{"compound": "Ni6FeMn", "space_group": "P4/mmm", "system": "substitutional lithium on the nickel site (Li_Ni) (next to 4 Mn and 8 Ni), under -2% of biaxial strain in the (001) plane, 16.7% Li", "method": "vdW-DF", "density of states N(E) averaged over approximately E_F ± 0.4 eV [states/eV per atom]": 0.842, "degree of spin polarisation around E_F [%]": -39.53, "M_tot per cell [μB]": 9.237, "max. atomic spin moment m_s [μB]": 3.570}
{"compound": "BiSbTe3", "system": "substitutional tin on the bismuth site (Sn_Bi) in a sheet, 1 in 4", "method": "PBE+D3", "remark": "doubtful: it includes the strain energy of another functional's geometry", "energy of substitution [eV]": 0.22}
{"compound": "W2TaN3", "space_group": "P-62m", "system": "(10-10) facet, 4.3 Å film", "method": "PBEsol", "specific surface energy [J m⁻²]": 2.58}
{"compound": "zinc-blende BP", "space_group": "F-43m", "system": "(110) surface, 11.3 Å film", "method": "PBE", "electron affinity (EA) [eV]": 5.30}